{"formula": "bare Mo(110) vs. a-HfO2 (6.7 OH/nm²)", "case": "initial uptake of MoOF4 with no inhibitor, 10 Pa precursor partial pressure", "xc": "transition-state theory on optB88-vdW//r2SCAN+rVV10 (no better than guessing on published processes)", "remark": "r2SCAN+rVV10 missed its lab check on sticking probabilities; first steps on ideal surfaces, not a film's selectivity; one patch of a glass that a learned potential made; this approach missed its lab check on selectivity; uptake on HfO2 may be too high; uptake on Mo(110) may be too high", "log10 of the ratio of the uptake rate on Mo(110) to that on HfO2 at 250 °C": 0.0, "log10 of the ratio of the uptake rate on Mo(110) to that on HfO2 at 400 °C": 0.0, "log10 of the ratio of the uptake rate on Mo(110) to that on HfO2 at 550 °C": 0.0}